Calculated properties

Task: estimate the HSE06 result for CuFrF$_3$ (P4/mbm).
Answer: sizes of the largest moments within atomic spheres (Cu) 0.79 μB

Q: What does HSE06 give for CrCs$_2$H$_4$F$_{10}$ (P2$_1$/c)?
A: The sizes of the largest moments within atomic spheres (Cr) is 1.63 μB.

Task: estimate the HSE06 result for PtBa$_2$RbO$_4$ (I4/mmm).
Answer: sizes of the largest moments within atomic spheres (Pt) 0.47 μB

Task: estimate the HSE06 result for Rb$_6$PF$_{12}$ (R$\bar{3}$).
Answer: sizes of the largest moments within atomic spheres (F) 0.16 μB